Calculations on H2 adsorbed on α-cristobalite SiO2(101) with 4.9 single silanols per nm² (coverage 0.61 per nm², intact) with r²SCAN+rVV10 yield a minimum nonbonded H(ads)···O(surf) distance of 2.90 Å and a largest change in H–H bond distance upon adsorption of 0.003 Å.